BEEF-vdW gives TiNb₂V (F4̄3m, No. 216) a density of states within about 0.2 eV of the Fermi energy of 1.970 states/eV per atom and a mean Fermi speed of 3.450 10⁵ m/s. SG4 gives a film with its surfaces parallel to the (112̄0) planes of Zr₂InN (thickness: approx. 10 Å, indexing: ordered cell) a density of states within about 0.2 eV of the Fermi energy of 0.437 states/eV per atom. v2-sregTM gives the (0001) surface of TaRu3 (P63/mmc) (8.7 Å film) (remark: doubtful) a density of states within about 0.2 eV of the Fermi energy of 0.963 states/eV per atom. optB88-vdW predicts that La₂Rh₂Zn (C2/c, No. 15) has a density of states within about 0.2 eV of the Fermi energy of 0.593 states/eV per atom. r2SCAN predicts that a film with its surfaces parallel to the (100) planes of NbNiAs (ca. 9 Å thick, outermost arsenic exchanged for phosphorus) has a density of states within about 0.2 eV of the Fermi energy of 0.519 states/eV per atom. PBEsol gives Mg₈Bi (100) (I4/mmm, No. 139) (film thickness 9.7 Å) a density of states within about 0.2 eV of the Fermi energy of 0.447 states/eV per atom. r2SCAN gives the (010) surface of ScMoB2 (Amm2) (4.9 Å film) a density of states within about 0.2 eV of the Fermi energy of 0.851 states/eV per atom. r2SCAN gives Ba₆PtAs₂ (C2/m, No. 12) a density of states within about 0.2 eV of the Fermi energy of 0.573 states/eV per atom.